Simulation summary

H* on Mo(321) with 5.4 pre-adsorbed SiCl* per nm², A = 1.11 nm² by rev-vdW-DF2 (remark: an adsorbed state may be short-lived; the layer is metastable) → sum of net atomic Bader charges over the adsorbate -0.43 e, adsorption-induced work function change 0.00 eV, maximum harmonic vibrational wavenumber of the adsorbate 1176 cm-1
Ru(EtCp)(dmpd) adsorbed on Ru(0001) precovered with 0.6 (EtCp) per nm², 1.59 nm² cell, dmpd: 2,4-dimethylpentadienyl by rev-vdW-DF2 → sum of net atomic Bader charges over the adsorbate -0.06 e, adsorption-induced work function change -0.75 eV, maximum harmonic vibrational wavenumber of the adsorbate 3118 cm-1
CCHCH₂CCCHCHC/Rh(211) by rev-vdW-DF2 → sum of net atomic Bader charges over the adsorbate -0.99 e, Δφ on adsorption at 1.07 nm² per adsorbate -0.72 eV, maximum harmonic vibrational wavenumber of the adsorbate 3037 cm-1
COS adsorbed on α-cristobalite SiO₂(101) with 4.9 × 10¹⁴ single silanols per cm², intact molecule, surface coverage 0.61 nm^-2 by r2SCAN+rVV10 → adsorbate charge state from Bader charge analysis (net charge, electron gain negative) 0.01 e, adsorption-induced change in vacuum level, ΔE_vac -0.10 eV